{"compound": "Nb2O5 in the amorphous state", "system": "reaction Nb-O + CH3OH → Nb-OCH3 + H-O of one molecule with one Nb-O bond, representative scissile bond of 2.05 Å, attacked Nb center 7-fold coordinated by O, departing O 2-fold by Nb with a bond angle of 110°", "method": "r2SCAN+rVV10", "remark": "not checked against measurements; a learned potential made the glass; other bonds change too; the search is unsure in glasses with a metal", "energy of the molecular precursor state relative to the gas-phase molecule plus the empty glass [eV]": -0.62}
{"compound": "GeSe in the amorphous state", "system": "reaction Ge-Se + NH3 → Ge-NH2 + H-Se of one molecule with one Ge-Se bond, a 2.4 Å bond chosen as representative, in a 96° Ge–Se–Ge bridge, with 2 Se and 2 Ge on the attacked Ge and 2 Ge on the leaving Se", "method": "PBE0-D3(BJ) on r2SCAN+rVV10 geometries", "remark": "not checked against measurements; a learned potential made the glass; other bonds change too", "energy of the molecular precursor state relative to the gas-phase molecule plus the empty glass [eV]": -0.19}
{"compound": "methylated silica glass (SiCOH) with three Si atoms per methyl group (simulation cell Si30C10O55H30)", "system": "reaction Si-O + H2S → Si-SH + H-O of one molecule with one Si-O bond, representative scissile bond of 1.6 Å, attacked Si center 4-fold coordinated by O, departing O 2-fold by Si with a bond angle of 145°", "method": "r2SCAN on r2SCAN+rVV10 geometries", "remark": "not checked against measurements; the glass is a bond-switching model", "energy of the molecular precursor state relative to the gas-phase molecule plus the empty glass [eV]": -0.08}
{"compound": "densified glassy SiO2", "system": "reaction Si-O + NH3 → Si-NH2 + H-O of one molecule with one Si-O bond, one bond selected for low E_product, r = 1.63 Å, θ(Si–O–Si) = 138°, nearest neighbors of attacked Si: 4 O, of leaving O: 2 Si", "method": "r2SCAN on r2SCAN+rVV10 geometries", "remark": "not checked against measurements; the glass is a bond-switching model; other bonds change too", "energy of the molecular precursor state relative to the gas-phase molecule plus the empty glass [eV]": 0.55}
{"compound": "Si4O5N2 in the amorphous state", "system": "reaction Si-O + HCl → Si-Cl + H-O of one molecule with one Si-O bond, one representative site, d(Si–O) = 1.64 Å, ∠Si–O–Si = 117°, attacked Si bound to 3 O + 1 N, leaving O to 2 Si", "method": "PBE0-D3(BJ) on r2SCAN+rVV10 geometries", "remark": "not checked against measurements; a learned potential made the glass", "energy of the molecular precursor state relative to the gas-phase molecule plus the empty glass [eV]": 0.87}
{"compound": "La2O3 in the amorphous state", "system": "reaction La-O + H2 → La-H + H-O of one molecule with one La-O bond, local geometry of one site picked for low-energy transition and final states: 2.39 Å bond from the attacked La (6 O ligands) to the leaving O (bound to 3 La, angles to the bond 105° and 106°)", "method": "PBE0-D3(BJ) on r2SCAN+rVV10 geometries", "remark": "not checked against measurements; a learned potential made the glass; the search is unsure in glasses with a metal", "energy of the molecular precursor state relative to the gas-phase molecule plus the empty glass [eV]": 0.04}
{"compound": "amorphous SiOCN with 11 at.% H (Si40O40N18C10H14 model)", "system": "reaction Si-O + HBr → Si-Br + H-O of one molecule with one Si-O bond, single 1.63 Å bond picked for low TS energy, attacked Si 4-fold coordinated by O, leaving O 2-fold coordinated by Si, bond angle at that O 156°", "method": "rev-vdW-DF2 on r2SCAN+rVV10 geometries", "remark": "not checked against measurements; the glass is a bond-switching model", "energy of the molecular precursor state relative to the gas-phase molecule plus the empty glass [eV]": -0.60}
{"compound": "Al3O3N in the amorphous state", "system": "reaction Al-O + NH3 → Al-NH2 + H-O of one molecule with one Al-O bond, for one typical Al–O bond of length 1.86 Å, Al bound to 5 O and 1 N, departing O bound to 3 Al, Al–O–Al angles of 129° and 140° to this bond", "method": "r2SCAN on r2SCAN+rVV10 geometries", "remark": "not checked against measurements; a learned potential made the glass; other bonds change too; the search is unsure in glasses with a metal; includes a lasting rearrangement of the glass", "energy of the molecular precursor state relative to the gas-phase molecule plus the empty glass [eV]": 2.53}
{"compound": "amorphous SiO2 with one OH group to six Si (modelled as Si36O75H6)", "system": "reaction Si-O + HBr → Si-Br + H-O of one molecule with one Si-O bond, at one 1.61 Å bond picked for a low product, with the attacked Si bonded to 4 O, and the leaving O to 2 Si at an angle of 141° to the bond", "method": "rev-vdW-DF2 on r2SCAN+rVV10 geometries", "remark": "not checked against measurements; the glass is a bond-switching model", "energy of the molecular precursor state relative to the gas-phase molecule plus the empty glass [eV]": -0.04}
{"compound": "SnO2 in the amorphous state", "system": "reaction Sn-O + NH3 → Sn-NH2 + H-O of one molecule with one Sn-O bond, one bond chosen for a low-lying TS, d(Sn–O) = 2.01 Å, ∠Sn–O–Sn = 132° and 138° from this bond, 6 O on the attacked Sn, 3 Sn on the leaving O", "method": "rev-vdW-DF2 on r2SCAN+rVV10 geometries", "remark": "not checked against measurements; a learned potential made the glass; other bonds change too; the search is unsure in glasses with a metal", "energy of the molecular precursor state relative to the gas-phase molecule plus the empty glass [eV]": 0.11}
{"compound": "CaMgSi2O6 in the amorphous state", "system": "reaction Ca-O + NH3 → Ca-NH2 + H-O of one molecule with one Ca-O bond, single typical site, bond length 2.41 Å, first shell of target Ca: 7 O, of leaving O: 1 Si and 3 Ca, angles to the bond at O: 98°, 101°, 161°", "method": "r2SCAN+rVV10", "remark": "not checked against measurements; a learned potential made the glass; other bonds change too; the search is unsure in glasses with a metal; includes a lasting rearrangement of the glass", "energy of the molecular precursor state relative to the gas-phase molecule plus the empty glass [eV]": -0.06}
{"compound": "amorphous MgSiO3", "system": "reaction Mg-O + NH3 → Mg-NH2 + H-O of one molecule with one Mg-O bond, at one 1.91 Å bond picked for a low transition state, with the attacked Mg bonded to 5 O, and the leaving O to 1 Si and 2 Mg at angles of 88° and 170° to the bond", "method": "PBE0-D3(BJ) on r2SCAN+rVV10 geometries", "remark": "not checked against measurements; a learned potential made the glass; other bonds change too; the search is unsure in glasses with a metal", "energy of the molecular precursor state relative to the gas-phase molecule plus the empty glass [eV]": -1.20}
{"compound": "SiN:H (Si-rich, amorphous, H content 13 at.%, model Si52N56H16)", "system": "reaction Si-Si + NH3 → Si-NH2 + H-Si of one molecule with one Si-Si bond, for one 2.34 Å bond taken as typical, between an attacked Si with 3 N and 1 Si nearest neighbours and a leaving Si with 2 N and 2 Si at 98°, 118° and 121° to the bond", "method": "PBE0-D3(BJ) on r2SCAN+rVV10 geometries", "remark": "not checked against measurements; the glass is a bond-switching model; other bonds change too", "energy of the molecular precursor state relative to the gas-phase molecule plus the empty glass [eV]": 0.88}
{"compound": "amorphous InGaZnO4", "system": "reaction Ga-O + CH3OH → Ga-OCH3 + H-O of one molecule with one Ga-O bond, at one 1.84 Å bond picked for a low product, with the attacked Ga bonded to 4 O, and the leaving O to 2 Ga and 1 Zn at angles of 111° and 123° to the bond", "method": "r2SCAN+rVV10", "remark": "not checked against measurements; a learned potential made the glass; other bonds change too; the search is unsure in glasses with a metal", "energy of the molecular precursor state relative to the gas-phase molecule plus the empty glass [eV]": 0.36}
{"compound": "borophosphosilicate glass with three B and two P to 14 Si (modelled as Si28B6P4O75)", "system": "reaction B-O + CH3OH → B-OCH3 + H-O of one molecule with one B-O bond, at one 1.36 Å bond picked as typical, with the attacked B bonded to 3 O, and the leaving O to 1 B and 1 Si at an angle of 124° to the bond", "method": "PBE0-D3(BJ) on r2SCAN+rVV10 geometries", "remark": "not checked against measurements; the glass is a bond-switching model", "energy of the molecular precursor state relative to the gas-phase molecule plus the empty glass [eV]": -0.59}
{"compound": "LaAlO3 in the amorphous state", "system": "reaction Al-O + NH3 → Al-NH2 + H-O of one molecule with one Al-O bond, attack on Al with 4 O ligands, at one bond of length 1.78 Å selected for a low TS, leaving O attached to 2 Al and 2 La at 99°, 109° and 136° relative to the bond", "method": "rev-vdW-DF2 on r2SCAN+rVV10 geometries", "remark": "not checked against measurements; a learned potential made the glass; other bonds change too; the search is unsure in glasses with a metal; includes a lasting rearrangement of the glass", "energy of the molecular precursor state relative to the gas-phase molecule plus the empty glass [eV]": 0.33}